Ca2ZrPd9 [P4/mmm] was studied in r2SCAN meta-GGA, where its calcium 3d density of states at the Fermi energy per eV per calcium atom equals 0.26, its zirconium 4d density of states at the Fermi energy per eV per zirconium atom equals 0.48 and its palladium 4d density of states at the Fermi energy per eV per palladium atom equals 0.39. Within r2SCAN meta-GGA, Ca2Ag2Zn15 [R-3m] is found to have a calcium 3d density of states at the Fermi energy per eV per calcium atom of 0.65, a silver 4d density of states at the Fermi energy per eV per silver atom of 0.040 and a zinc 3d density of states at the Fermi energy per eV per zinc atom of 0.008.